Calculations on the gas-phase reaction AlH2(OSiMe3) → AlH + SiMe3(OH) with ωB97M(2)//PBE0-D3(BJ) (remark: not checked against measurements) yield a ΔH(298 K) of reaction of 272.0 kJ mol⁻¹.
With rev-vdW-DF2, we obtain for CH2C(C)CHO(a) → CH2C(C)CO(a) + H(a) on the Ru(10-15) facet (remark: not checked against measurements) a reaction energy for separately adsorbed reactants and products of -0.15 eV.
With PBE0-D3(BJ)//ωB97X-D3(BJ), we obtain for the reaction AsO(OH)(g) + e⁻ → AsO(g) + OH⁺(g) + 2e⁻ (remark: not checked against measurements) a 0 K thermochemical threshold energy of 16.82 eV.
With HSE06 (relaxed in HSE06), we obtain for the O-site N dopant in a-InGaZnO4 (fourfold oxygen site, bonds of 1.92, 1.95 and 2.22 Å to Zn and 2.09 Å to In before defect formation) (remark: a learned potential made the glass; not checked against measurements, and a related check on crystals missed; one site in one model) an effective two-electron correlation energy (U_eff) of 0.40 eV.
Calculations on oxygen vacancy in amorphous indium–zinc oxide (In:Zn atomic ratio 1:2) (structure 6, 156 atoms per cell) with DFT-r2SCAN (remark: a learned potential made the glass; not checked against measurements; the RPA puts such levels lower in energy) yield a thermodynamic (+2/0) level measured downwards from the conduction band minimum, with the site optimized separately for each charge state of -0.54 eV.
With DFT-PBEsol, we obtain for Sm-doped monoclinic HfO2 (P21/c) with Sm on 18.8% of cation sites and charge-compensating vacancies on 4.69% of O sites (fully relaxed Hf26Sm6O61 supercell, one special quasi-random structure) (remark: not checked against measurements) a short lattice constant of the pseudocubic cell of 5.196 angstrom, a pseudocubic lattice parameter bpc, with apc ≤ bpc ≤ cpc of 5.215 angstrom and a long-axis lattice parameter of the pseudocubic cell of 5.331 angstrom.
With LAK, we obtain for Cu4Lu3Si4 (Immm) (r2SCAN-optimized geometry with lattice parameters a < b < c) a vF (Fermi-surface average) of 6.37 ×10⁵ m/s.
Calculations on Zr on Hf's site in 1T-HfS2 (P-3m1) with r2SCAN+rVV10 yield a Bader charge on Zr for defect charge state q = 0 of 2.20 e.
Calculations on the reaction O-H* + MoCp2H2 → O-MoH(C5H5)2* + H2 (MoCp2H2 = bis(cyclopentadienyl)dihydridomolybdenum) on amorphous SiO2 film surface with an areal OH density of 4.1/nm² (1.45 nm² periodic slab, gas held at 10 Pa) with transition-state theory on HSE06-D3(BJ)//r2SCAN+rVV10 (remark: r2SCAN+rVV10 missed its lab check on sticking probabilities; a higher saddle may lie on the way; one patch of a glass that a learned potential made; the adsorbed and transition states count from slightly different forms of the surface; the reference surface relaxed to a lower form; the slab has a lower form; the surface rearranged as it relaxed) yield a log10 of the net rate per site in s⁻¹ at 150 °C, ignoring competing reactions of -5.5, a log10 of the net rate per site in s⁻¹ at 250 °C, ignoring competing reactions of -3.2, a log10 of the net rate per site in s⁻¹ at 350 °C, ignoring competing reactions of -2.7 and a log10 of the net rate per site in s⁻¹ at 450 °C, ignoring competing reactions of -2.3.
Calculations on Al substituting for Cu at the coincidence interface of Al-terminated θ-CuAl2(001) with Ti(0001) (one antisite atom per 1.08 nm², matched at 3:15 surface cells, rotated by 15°, Ti strained by 0.1% and -3.6%) with RPBE (remark: not checked against measurements; an idealized interface, with no sites tried inside the Ti; the partner has distorted; the interface was relaxed in a higher electronic state; the antisite atom relaxes over 1 Å off that site) yield a minimum segregation energy over all sites, relative to a substitutional site in bulk CuAl2 (negative if bound) of -0.64 eV.
With PBE0-D3(BJ)//ωB97X-D3(BJ), we obtain for the gas-phase dissociative ionization e⁻ + InMe3(NMe3) → InMe3 + NMe3⁺ + 2 e⁻ (remark: not checked against measurements) a 0 K thermochemical threshold energy of 8.34 eV.
With DFT-r2SCAN, we obtain for an O atom (bonded to 1 In and 3 Zn; 2.86 Å from the defect) at interstitial H (charge -1; as H on metal; nearest metals Zn at 1.6 Å, Zn at 1.7 Å, In at 2.7 Å, Zn at 2.7 Å and In at 2.8 Å) in indium zinc oxide (amorphous, 1 In per 3 Zn) (remark: not checked against measurements; a learned potential made the glass; usually not the lowest form at this charge; without the cell's charged background, about 0.2 eV higher per unit of positive charge; with the core hole its sign may differ) an initial-state O 1s core-level binding energy shift relative to the O average in the defect-free film of 0.47 eV and a ΔEB(O 1s, initial state) with respect to the same site in the defect-free cell of 0.26 eV.
Calculations on the band of the antisymmetric N-H stretch of hydrogen-bonded NH2 bonded to Si (one mode per cell) at the reacting site after the step N-H* + MoF6 → N-MoF5* + HF on β-Si3N4(0001) surface terminated with 6.0 NH2 and 6.0 NH per nm² (cell area 1.5 nm²) with DFT-PBEsol (remark: not checked against measurements; the product may have lower forms) yield an IR intensity per cell from the dynamic dipole normal to the surface of 18 km/mol.
With CCSD(T)//ωB97X-D3(BJ), we obtain for the gas-phase dissociative ionization e⁻ + Ti(NMe2)(OH)2 → Ti(NMe2)(OH) + OH⁺ + 2 e⁻ (remark: not checked against measurements) a 0 K thermochemical threshold energy of 18.39 eV.
With B3LYP-D4/C-PCM, we obtain for the second transition state for Si–N bond cleavage by aqueous F⁻ in the SiCN cluster model Si(OH)3-NHCH3 (3 further explicit waters, etchant at 1 mol/L, associative path; at this point: H transfer) a r(Si–N_leaving) of 1.850 angstrom and a magnitude of the unstable-mode frequency of 895 cm-1.
Calculations on a free-standing HfO2 slab (parent phase: tetragonal P42/nmc, orientation: (101), cation layers: 2) (indexed in a 3.6 × 3.6 × 5.2 Å basis, double-sided H2O adsorption, 4 per side per 45 Å² cell) with r2SCAN+rVV10 (remark: not checked against measurements; it may have no barrier to the lower form; only metastable) yield a diagonal component of the surface stress tensor along the 7.13 Å cell edge (tension positive) of -1.16 N/m, a surface stress f⊥ (perpendicular to the 7.13 Å cell edge, positive for tension) of 1.52 N/m and an absolute value of the shear surface stress τxy with x parallel to the 7.13 Å lattice vector of 0.01 N/m.
Calculations on gaseous GeCl2(OH)⁻ (singlet, anion of: dichloro(hydroxo)germanium) with ωB97X-D3(BJ) yield a Ge–Cl distance (center to ligand) of 2.335 angstrom, a Ge–O separation of 1.829 angstrom, a bond angle ∠(Cl–Ge–Cl) of 95 degrees and an angle Cl-Ge-O of 96 degrees.
With rev-vdW-DF2, we obtain for Cl in place of one Al atom 2.8 Å below the Al-terminated RuAl(100) surface a z(Cl) − z(top atoms of clean surface) of -3.20 angstrom, a Cl offset from the lattice site of 0.38 angstrom, a r(Cl–nearest Ru) of 2.33 angstrom, a r(Cl–nearest Al) of 2.71 angstrom, a Bader charge on Cl of -0.47 e and a largest atomic displacement in the host lattice of 0.12 angstrom.
Calculations on O⁻ formation from gas-phase PbOF⁻ by neutral loss of PbF with ωB97M-V//ωB97X-D3(BJ) (remark: not checked against measurements) yield a 0 K dissociation energy of 3.97 eV.
Calculations on Al on Si's site next to Ga on Si's site in diamond cubic Si (Fd-3m) (charge -1, spin 1/2, about C3v symmetry, nucleus: Si with 4 Si at 2.35 to 2.36 Å, 6.09 Å from the atom with the most spin, mean of 3 alike) with DD-PBE0 on HSE06 geometries yield an atomic spin population (Voronoi partitioning) of 0.025 electrons.
With HISS, we obtain for an interstitial gold atom (Au(i)) in corundum (Al2O3) (μ_tot(q = +1) = 0 μB, μ_tot(q = 0) = 1 μB, q = +1 in a metastable atomic configuration) (remark: one charge is never the lowest (negative U)) a mass-weighted structural difference ΔQ = (Σ mi ΔR_i²)^½ between charge states +1 and 0 of 3.69 amu^½ Å and a maximum atomic displacement between charge states +1 and 0 of 0.22 angstrom.
With RPBE//r2SCAN+rVV10, we obtain for the reaction Mg* + NMe3(g) → Mg(NMe3)* at a top Mg atom (originally bonded to 5 Cl) on MgCl2 (10-14) surface (1.56 nm² surface cell) (remark: not checked against measurements) an energy of reaction for ligand uptake of -0.35 eV.
Calculations on the reactant complex of the gas-phase reaction Hf(N(CH3)2)4 + Si(OH)(NH2)3 → Hf(OSi(NH2)3)(N(CH3)2)3 + HN(CH3)2 (singlet; second reactant: a molecular model of a silanol on nitride; surface modeled: silicon nitride) with ωB97X-D3(BJ) yield a length of the Hf–N bond that is cleaved in the reaction of 2.10 angstrom, a Hf-N Mayer bond order (bond broken by the reaction) of 0.83, a length of the H–O bond that is cleaved in the reaction of 0.99 angstrom, a H-O Mayer bond order (bond broken by the reaction) of 0.87, a r_Hf–O (bond formed during the reaction) of 3.80 angstrom and a MBO(Hf–O) for the bond formed during the reaction of 0.00.
Calculations on [Ga(H2O)6]³⁺(aq) + NH2OH(aq) ⇌ [Ga(NH2OH)(H2O)5]³⁺(aq) + H2O (ligand, in any protonation state: hydroxylamine) with LC-ωPBE-D3(BJ)/SMD//B3LYP-D4 with no outer waters (remark: the same calculation in ωB97M-V/SMD missed its lab check; the method's mean absolute error on like measurements is 8.8 log units) yield a log10 of the association constant at 25 °C of 6.3.
Calculations on the gas-phase reaction Al(CH3CH(CH2)CH3)2(hfac) → Al(CH3CH(CH2)CH3)(hfac) + CH3CH(CH2)CH3 (hfac: hexafluoroacetylacetonate) with optB88-vdW//PBE0-D3(BJ) (remark: not checked against measurements) yield an enthalpy change for the reaction at 298 K of 230.0 kJ mol⁻¹.
Calculations on CH3CH2CHC adsorbed on Co/Si-terminated CoSi2(110) with rev-vdW-DF2 yield a shortest C-Si distance (adsorbate C, surface Si) of 1.89 angstrom and a longest intra-adsorbate C-C bond length of 1.54 angstrom.
Calculations on the gas-phase dissociation ZnEtPh⁺ → ZnEt + Ph⁺ with ωB97M-V//ωB97X-D3(BJ) (remark: not checked against measurements) yield a 0 K dissociation energy of 3.15 eV.
With ωB97M-V/SMD//B3LYP-D4, we obtain for the aluminum silicate model compound Si(OH)3-OAl(OH)2(H2O) undergoing Si–O cleavage by H3PO4 in aqueous medium (explicit solvation by 3 further H2O, 1 mol dm⁻³ etchant, by an associative mechanism) (remark: this method missed its lab check; the metal has fewer neighbors than in many solids, so may react far more easily than its film; the metal may hold too few waters; forms with a further bridge, which can be much lower, were left out) an in vacuo electronic energy contribution to the free energy of activation at 25 °C of 82.9 kJ mol⁻¹, a solvation part of ΔG_act (continuum model, T = 25 °C) of -7.0 kJ mol⁻¹, a ZPE contribution to ΔG‡ at 25 °C of -16.7 kJ mol⁻¹, a thermal contribution to the activation enthalpy (excluding zero-point energy) at 25 °C of 0.9 kJ mol⁻¹ and a ΔG‡ − ΔH‡ at 25 °C (entropic term, −TΔS‡) of -2.1 kJ mol⁻¹.
Calculations on one Re atom on free-standing graphene with a six-atom hole (one ring) whose 6 rim atoms each carry one H with r2SCAN+rVV10 (remark: this method missed its lab check; a second code binds it more weakly) yield an energy of the transition state for crossing the sheet, with the free atom as zero of -0.19 eV.
Calculations on a pair of neutral Ne and Au atoms in vacuum (lowest-energy electronic solution found, vs. two non-interacting atoms) with scalar-relativistic ωB97M-V (remark: not checked against measurements) yield an interaction energy ΔE_int at 2 Å of 1.371 eV, an interaction energy ΔE_int at 2.2 Å of 0.658 eV, an interaction energy ΔE_int at 2.4 Å of 0.312 eV, an interaction energy ΔE_int at 2.6 Å of 0.142 eV and an interaction energy ΔE_int at 2.8 Å of 0.058 eV.
Calculations on Al on In's site near the interface of amorphous HfO2 on amorphous In3GaZn2O8 (1.5 Å into the amorphous In3GaZn2O8 from interface 1) with HISS (remark: one site in one model; includes a wider rearrangement of the stack; the same calculation in HSE06 missed its lab check) yield a (+2/0) charge transition level above the VBM of amorphous In3GaZn2O8 of 1.34 eV.
With ωB97M(2)//PBE0-D3(BJ), we obtain for the gas-phase reaction Al(N(CH3)2)2(EtCp) → Al(N(CH3)2)(EtCp) + N(CH3)2 (remark: not checked against measurements) an enthalpy change for the reaction at 298 K of 361.1 kJ mol⁻¹.